formula; space group; case; theory; remark; result
SiSeS; P2_1/c, No. 14; p-type conduction; HSE06 + spin-orbit coupling; -; "S (900 K, doping 1e+18 cm⁻³) 826 uV/K; S (900 K, doping 1e+19 cm⁻³) 628 uV/K; S (900 K, doping 1e+20 cm⁻³) 429 uV/K; S (900 K, doping 1e+21 cm⁻³) 230 uV/K"
Ti2NiRuSb2; I-42d, No. 122; p-type conduction; HSE06 + spin-orbit coupling; -; "S (900 K, doping 1e+18 cm⁻³) 129 uV/K; S (900 K, doping 1e+19 cm⁻³) 496 uV/K; S (900 K, doping 1e+20 cm⁻³) 367 uV/K; S (900 K, doping 1e+21 cm⁻³) 189 uV/K"
Pt2CuAl; P4/mmm; electrons; r²SCAN + spin-orbit coupling; The undoped crystal's own electrons and holes change the coefficient by 10 μV/K or more up to 10²¹ per cm³ at 300 K, up to 10²¹ at 600 K and up to 10²¹ at 900 K, and the second set's often at heavier doping and lower temperature too. Those values, of which some even have their sign reversed, hang on the overlap, and on giving electrons and holes the same relaxation time; "S (900 K, doping 1e+18 cm⁻³) 13 uV/K; S (900 K, doping 1e+19 cm⁻³) 13 uV/K; S (900 K, doping 1e+20 cm⁻³) 13 uV/K; S (900 K, doping 1e+21 cm⁻³) 11 uV/K"
orthorhombic CaHfO3; Pnma; holes; r²SCAN + spin-orbit coupling; -; "S (900 K, doping 1e+18 cm⁻³) 833 uV/K; S (900 K, doping 1e+19 cm⁻³) 634 uV/K; S (900 K, doping 1e+20 cm⁻³) 437 uV/K; S (900 K, doping 1e+21 cm⁻³) 248 uV/K"
ordered BaSe0.2S0.8; Immm, No. 71; mobile electrons; r²SCAN + spin-orbit coupling; -; "S (900 K, doping 1e+18 cm⁻³) -646 uV/K; S (900 K, doping 1e+19 cm⁻³) -448 uV/K; S (900 K, doping 1e+20 cm⁻³) -254 uV/K; S (900 K, doping 1e+21 cm⁻³) -93 uV/K"
KBPO4F; Cc; electrons; r²SCAN + spin-orbit coupling; -; "S (900 K, doping 1e+18 cm⁻³) -562 uV/K; S (900 K, doping 1e+19 cm⁻³) -365 uV/K; S (900 K, doping 1e+20 cm⁻³) -180 uV/K"
Na5ReO6; C2/m, No. 12; mobile electrons; HSE06 + spin-orbit coupling; -; "S (900 K, doping 1e+18 cm⁻³) -788 uV/K; S (900 K, doping 1e+19 cm⁻³) -589 uV/K; S (900 K, doping 1e+20 cm⁻³) -391 uV/K; S (900 K, doping 1e+21 cm⁻³) -194 uV/K"
AgInHfS4; Imma, No. 74; p-type conduction; r²SCAN + spin-orbit coupling; The undoped crystal's own electrons and holes change the coefficient by 10 μV/K or more up to 10¹⁸ per cm³ at 900 K, and the second set's often at heavier doping and lower temperature too. Those values hang on the gap, and on giving electrons and holes the same relaxation time. r2SCAN usually makes a gap too narrow. HSE06 gives these bands a gap of 1.55 eV; "S (900 K, doping 1e+18 cm⁻³) 585 uV/K; S (900 K, doping 1e+19 cm⁻³) 565 uV/K; S (900 K, doping 1e+20 cm⁻³) 371 uV/K; S (900 K, doping 1e+21 cm⁻³) 182 uV/K"
BaCa2P2; P-3m1, No. 164; p-type conduction; HSE06 + spin-orbit coupling; -; "S (900 K, doping 1e+18 cm⁻³) 854 uV/K; S (900 K, doping 1e+19 cm⁻³) 655 uV/K; S (900 K, doping 1e+20 cm⁻³) 457 uV/K; S (900 K, doping 1e+21 cm⁻³) 262 uV/K"
Ba3MoO6; C2/m; holes; HSE06 + spin-orbit coupling; -; "S (900 K, doping 1e+18 cm⁻³) 769 uV/K; S (900 K, doping 1e+19 cm⁻³) 571 uV/K; S (900 K, doping 1e+20 cm⁻³) 375 uV/K; S (900 K, doping 1e+21 cm⁻³) 197 uV/K"
Sr2ZnMoO6; I4/m; electrons; r²SCAN + spin-orbit coupling; -; "S (900 K, doping 1e+18 cm⁻³) -815 uV/K; S (900 K, doping 1e+19 cm⁻³) -617 uV/K; S (900 K, doping 1e+20 cm⁻³) -419 uV/K; S (900 K, doping 1e+21 cm⁻³) -226 uV/K"
SrAl2GeO6; C2/c, No. 15; mobile electrons; r²SCAN + spin-orbit coupling; -; "S (900 K, doping 1e+18 cm⁻³) -533 uV/K; S (900 K, doping 1e+19 cm⁻³) -336 uV/K; S (900 K, doping 1e+20 cm⁻³) -155 uV/K"
Ca3Sn2O7; Cmc21; electrons; r²SCAN + spin-orbit coupling; -; "S (900 K, doping 1e+18 cm⁻³) -537 uV/K; S (900 K, doping 1e+19 cm⁻³) -340 uV/K; S (900 K, doping 1e+20 cm⁻³) -158 uV/K"
AsSe2; C2, No. 5; p-type conduction; r²SCAN + spin-orbit coupling; -; "S (900 K, doping 1e+18 cm⁻³) 664 uV/K; S (900 K, doping 1e+19 cm⁻³) 474 uV/K; S (900 K, doping 1e+20 cm⁻³) 280 uV/K; S (900 K, doping 1e+21 cm⁻³) 109 uV/K"
HfZr2N4; Cmcm; holes; HSE06 + spin-orbit coupling; -; "S (900 K, doping 1e+18 cm⁻³) 76 uV/K; S (900 K, doping 1e+19 cm⁻³) 441 uV/K; S (900 K, doping 1e+20 cm⁻³) 283 uV/K; S (900 K, doping 1e+21 cm⁻³) 118 uV/K"
AgAlSiS4; I-4, No. 82; mobile electrons; HSE06 + spin-orbit coupling; -; "S (900 K, doping 1e+18 cm⁻³) -647 uV/K; S (900 K, doping 1e+19 cm⁻³) -451 uV/K; S (900 K, doping 1e+20 cm⁻³) -271 uV/K; S (900 K, doping 1e+21 cm⁻³) -128 uV/K"
BiSbS3; Pnma, No. 62; p-type conduction; r²SCAN + spin-orbit coupling; The undoped crystal's own electrons and holes change the coefficient by 10 μV/K or more up to 10¹⁸ per cm³ at 900 K, and the second set's often at heavier doping and lower temperature too. Those values hang on the gap, and on giving electrons and holes the same relaxation time. r2SCAN usually makes a gap too narrow. HSE06 gives these bands a gap of 1.39 eV; "S (900 K, doping 1e+18 cm⁻³) 329 uV/K; S (900 K, doping 1e+19 cm⁻³) 570 uV/K; S (900 K, doping 1e+20 cm⁻³) 379 uV/K; S (900 K, doping 1e+21 cm⁻³) 186 uV/K"
LaYCu2O2S2; P4mm; holes; HSE06 + spin-orbit coupling; -; "S (900 K, doping 1e+18 cm⁻³) 736 uV/K; S (900 K, doping 1e+19 cm⁻³) 538 uV/K; S (900 K, doping 1e+20 cm⁻³) 341 uV/K; S (900 K, doping 1e+21 cm⁻³) 156 uV/K"
β-Na2S2; -; mobile electrons; HSE06 + spin-orbit coupling; -; "S (900 K, doping 1e+18 cm⁻³) -569 uV/K; S (900 K, doping 1e+19 cm⁻³) -372 uV/K; S (900 K, doping 1e+20 cm⁻³) -189 uV/K; S (900 K, doping 1e+21 cm⁻³) -75 uV/K"
BiCuO2; C2/m; electrons; r²SCAN + spin-orbit coupling; The undoped crystal's own electrons and holes change the coefficient by 10 μV/K or more up to 10¹⁸ per cm³ at 900 K, and the second set's often at heavier doping and lower temperature too. Those values hang on the gap, and on giving electrons and holes the same relaxation time. r2SCAN usually makes a gap too narrow. HSE06 gives these bands a gap of 1.86 eV; "S (900 K, doping 1e+18 cm⁻³) -477 uV/K; S (900 K, doping 1e+19 cm⁻³) -333 uV/K; S (900 K, doping 1e+20 cm⁻³) -154 uV/K"
ZnIn2Se2S2; P1, No. 1; p-type conduction; r²SCAN + spin-orbit coupling; -; "S (900 K, doping 1e+18 cm⁻³) 702 uV/K; S (900 K, doping 1e+19 cm⁻³) 504 uV/K; S (900 K, doping 1e+20 cm⁻³) 313 uV/K; S (900 K, doping 1e+21 cm⁻³) 153 uV/K"
In2Te3; Cc, No. 9; mobile electrons; r²SCAN + spin-orbit coupling; The undoped crystal's own electrons and holes change the coefficient by 10 μV/K or more up to 10¹⁸ per cm³ at 900 K, and the second set's often at heavier doping and lower temperature too. Those values hang on the gap, and on giving electrons and holes the same relaxation time. r2SCAN usually makes a gap too narrow. HSE06 gives these bands a gap of 1.03 eV; "S (900 K, doping 1e+18 cm⁻³) -490 uV/K; S (900 K, doping 1e+19 cm⁻³) -374 uV/K; S (900 K, doping 1e+20 cm⁻³) -240 uV/K; S (900 K, doping 1e+21 cm⁻³) -130 uV/K"
Pd(AsF6)2; P-1; electrons; HSE06 + spin-orbit coupling; The electrons are so heavy that they may hop rather than move in bands, which the calculation assumes; "S (900 K, doping 1e+18 cm⁻³) -797 uV/K; S (900 K, doping 1e+19 cm⁻³) -599 uV/K; S (900 K, doping 1e+20 cm⁻³) -400 uV/K; S (900 K, doping 1e+21 cm⁻³) -195 uV/K"
Ga4SnO8; C2/m, No. 12; mobile electrons; r²SCAN + spin-orbit coupling; -; "S (900 K, doping 1e+18 cm⁻³) -473 uV/K; S (900 K, doping 1e+19 cm⁻³) -279 uV/K; S (900 K, doping 1e+20 cm⁻³) -111 uV/K"
K2Zn(H2P2O7)2·2H2O; P-1, No. 2; mobile electrons; r²SCAN + spin-orbit coupling; -; "S (900 K, doping 1e+18 cm⁻³) -552 uV/K; S (900 K, doping 1e+19 cm⁻³) -355 uV/K; S (900 K, doping 1e+20 cm⁻³) -170 uV/K"
BaLaMgSbO6; F-43m, No. 216; p-type conduction; HSE06 + spin-orbit coupling; -; "S (900 K, doping 1e+18 cm⁻³) 846 uV/K; S (900 K, doping 1e+19 cm⁻³) 647 uV/K; S (900 K, doping 1e+20 cm⁻³) 449 uV/K; S (900 K, doping 1e+21 cm⁻³) 253 uV/K"
ordered Mg0.5Cd0.5Te; R3m, No. 160; p-type conduction; r²SCAN + spin-orbit coupling; -; "S (900 K, doping 1e+18 cm⁻³) 648 uV/K; S (900 K, doping 1e+19 cm⁻³) 451 uV/K; S (900 K, doping 1e+20 cm⁻³) 260 uV/K; S (900 K, doping 1e+21 cm⁻³) 102 uV/K"
KLiO; Cmce, No. 64; mobile electrons; HSE06 + spin-orbit coupling; -; "S (900 K, doping 1e+18 cm⁻³) -539 uV/K; S (900 K, doping 1e+19 cm⁻³) -343 uV/K; S (900 K, doping 1e+20 cm⁻³) -160 uV/K"
ZrSnF6; Fm-3m; electrons; HSE06 + spin-orbit coupling; -; "S (900 K, doping 1e+18 cm⁻³) -762 uV/K; S (900 K, doping 1e+19 cm⁻³) -563 uV/K; S (900 K, doping 1e+20 cm⁻³) -366 uV/K; S (900 K, doping 1e+21 cm⁻³) -172 uV/K"
CaH2P2O7; C2/c; holes; r²SCAN + spin-orbit coupling; The holes are so heavy that they may hop rather than move in bands, which the calculation assumes; "S (900 K, doping 1e+18 cm⁻³) 854 uV/K; S (900 K, doping 1e+19 cm⁻³) 656 uV/K; S (900 K, doping 1e+20 cm⁻³) 457 uV/K; S (900 K, doping 1e+21 cm⁻³) 259 uV/K"
Sb2SeS2; R-3m; electrons; r²SCAN + spin-orbit coupling; The undoped crystal's own electrons and holes change the coefficient by 10 μV/K or more up to 10¹⁸ per cm³ at 600 K and up to 10¹⁹ at 900 K, and the second set's often at heavier doping and lower temperature too. Those values hang on the gap, and on giving electrons and holes the same relaxation time. r2SCAN usually makes a gap too narrow. HSE06 gives these bands a gap of 0.76 eV; "S (900 K, doping 1e+18 cm⁻³) -107 uV/K; S (900 K, doping 1e+19 cm⁻³) -267 uV/K; S (900 K, doping 1e+20 cm⁻³) -158 uV/K; S (900 K, doping 1e+21 cm⁻³) -115 uV/K"
ZnIn3AsTe4; P1, No. 1; mobile electrons; HSE06 + spin-orbit coupling; -; "S (900 K, doping 1e+18 cm⁻³) -388 uV/K; S (900 K, doping 1e+19 cm⁻³) -215 uV/K; S (900 K, doping 1e+20 cm⁻³) -143 uV/K"